DFT results

* vacancy-ordered double perovskite Cs2TeBr6, +1.5% uniaxial deformation along [001]: r²SCAN (remark: doubtful) hole mass (harmonic mean over directions) 1.634 m_e
* Hf3SiC [Cmcm], -1.6% (001) biaxial strain: GGA-PBEsol volume 15.8 Å³ per atom
* Rb2CaMgSb2 [P-4m2]: GGA-PBEsol (remark: without LO-TO splitting) highest zone-center phonon 219 cm⁻¹
* Pd3Au8 [C2/m]: LAK calculated band gap 0.00 eV
* BaAl2ZrO6 [R32], on the lattice of BaAl2TiO6: HSE electron effective mass 1.51 electron masses
* Ti4Mo3 [Cm], at p = 5 GPa: GGA-PBEsol calculated band gap 0.00 eV
* Cd2Sn2HgTe5 [Cm]: r²SCAN density of states within about 0.2 eV of the Fermi level 0.266 states/eV per atom
* h-BN [P63/mmc], -4.5% biaxial strain in the (0001) plane: r²SCAN+rVV10 (remark: doubtful) hole mass (harmonic mean over directions) 0.949 m_e